Calculated properties

formula	space group	case	functional	remark	result
nickel monoaluminide	#221	Nb diffusion via vacancies, Al-substitutional, in a pair with V_Al, rich limits at Δμ$_i$ = 0 or zero vacancy formation energy, whichever is reached first, without other compounds	PBEsol on r2SCAN geometries	the same calculation in r2SCAN missed its lab check; an upper bound; diffusion in real samples may be far faster	diffusion activation energy at the equilibrium vacancy concentration under Ni-rich conditions 2.60 eV; diffusion activation energy at the equilibrium vacancy concentration under Al-rich conditions 3.72 eV
hydroxylated α-phase Al$_2$O$_3$(0001) at 15.3 bridging OH per nm²	-	reaction O-ZrCl3* + H2O → O-ZrCl2(OH)* + HCl (co-reactant's ligand exchange; following O-H* + ZrCl4 → O-ZrCl3* + HCl; the grafted Zr is bonded to one O and two OH of the surface), simulation cell of area 1.37 nm²	transition-state theory on HSE06-D3(BJ)//r2SCAN+rVV10	r2SCAN+rVV10 missed its lab check on barriers; the products lie above the transition state	log10 of the pseudo-first-order rate constant (s⁻¹) for reaction of a free site with the gas at 1 Torr and 100 °C 3.1; log10 of the pseudo-first-order rate constant (s⁻¹) for reaction of a free site with the gas at 1 Torr and 200 °C 3.2; log10 of the pseudo-first-order rate constant (s⁻¹) for reaction of a free site with the gas at 1 Torr and 300 °C 3.2; log10 of the pseudo-first-order rate constant (s⁻¹) for reaction of a free site with the gas at 1 Torr and 400 °C 3.3; lg(k/s⁻¹) for passage over the barrier from the adsorbed state at 100 °C 4.2; lg(k/s⁻¹) for passage over the barrier from the adsorbed state at 200 °C 6.2
hafnium oxide	#29	Al–Al defect pair (Al$_{Hf}$–Al$_{Hf}$), charge -1, spin 1/2, about C1 symmetry, nucleus: O with 1 Al at 1.87 Å and 2 Hf at 2.15 to 2.26 Å, 2.85 Å from the atom with the most spin	HSE06	this charge is never the stable one; the electron may be partly the host's own	¹⁷O A-tensor eigenvalue of smallest magnitude -0.68 MHz; intermediate-magnitude principal value of the ¹⁷O hyperfine tensor -0.78 MHz; oxygen-17 hyperfine interaction tensor eigenvalue farthest from zero -17.1 MHz; core correction A$_{1c}$ to the ¹⁷O Fermi-contact hyperfine coupling 4.44 MHz
reaction HI* → H* + I* on Mo(110) precovered with 2.3 acac per nm²	-	1.75 nm² cell, acac: acetylacetonate	RPBE//rev-vdW-DF2	the layer rearranges into a higher form than its reference, and a lower one may exist; the layer has a lower arrangement that the search missed; the saddle is mainly another motion than the bond's breaking	reverse barrier height, E$_b$,rev, from products at infinite separation on the surface 2.95 eV
acetylacetone (enol) adsorbed on bare TaC(100)	-	coverage 0.78 per nm², intact	rev-vdW-DF2	-	length of the shortest adsorbate-to-surface O-Ta bond 2.10 Å
iridium oxide	#136	solute Mo atoms, element-rich limits at μ$_i$ = μ$_i$(pure element) or where a vacancy formation energy reaches zero, other compounds neglected	RPBE on r2SCAN geometries	the same calculation in r2SCAN missed its lab check; this route is in doubt	Q (V_Ir mechanism, equilibrium, Ir-rich, from the most stable site) 5.50 eV; O-rich equilibrium activation enthalpy of diffusion via V_Ir, with its most stable site as the zero of energy 3.68 eV
amorphous oxide with a metal composition of In:Ga:Zn = 2:3:1	-	Zn atom (bonded to 4 O at 1.94 to 2.01 Å), undefected host, quenched structure no. 8	r2SCAN with semicore states	such values missed their lab check; a learned potential made the glass	⁶⁷Zn NMR quadrupolar coupling parameter C_Q 15.9 MHz
α-AlF3(01-12) at its sixfold site	-	ligand transfer F* + Ga(CH3)3 → CH3* + GaF(CH3)2, which hands CH3 to a top Al atom (originally bonded to 6 F), 1.92 nm² cell	rev-vdW-DF2//r2SCAN+rVV10	not checked against measurements	energy of the deepest well located, relative to the separated reactants -1.85 eV; energy change from the most tightly bound state found to the separated products 2.50 eV